Computed values

Calculations on Lu₂Mg₂Co₁₅ (space group #166) with r²SCAN yield a formation energy of -0.04 eV per atom.
Calculations on Ga(SO₄)F (space group #8) with r2SCAN+rVV10 yield a formation energy of -1.88 eV per atom.
Calculations on NaMgP (space group P4/nmm) with HSE yield a formation energy of -0.71 eV per atom.
With r²SCAN, we obtain for RbPaF₆ (space group #67) a formation energy of -3.90 eV per atom.
With r2SCAN+rVV10, we obtain for ordered AsSe₀.₅S₀.₅ (space group #15) a formation energy of -0.13 eV per atom.
With r2SCAN+U, we obtain for NiVO(PO₄) (space group #15) a formation energy of -2.26 eV per atom.
Calculations on ReMn₆N₂H₇ (space group #225) with r2SCAN+rVV10 yield a formation energy of -0.12 eV per atom.
With r²SCAN, we obtain for ZrFe₆Ge₆ (space group #191) a formation energy of -0.21 eV per atom.